Calculations on Al on Hf's site next to Al on Hf's site in monoclinic HfO2 in P21/c (charge -1, spin 1/2, about C1 symmetry, nucleus: Hf with 7 O at 2.09 to 2.24 Å, 3.38 Å from the atom with the most spin) with DD-PBE0 on HSE06 geometries (remark: this charge is never the stable one; the isotropic part lacks core polarization) yield a ¹⁷⁷Hf Fermi contact hyperfine interaction of -4.48 MHz and a ¹⁷⁷Hf dipolar HFC A_dip (A∥ = A_iso + 2A_dip) of -0.18 MHz.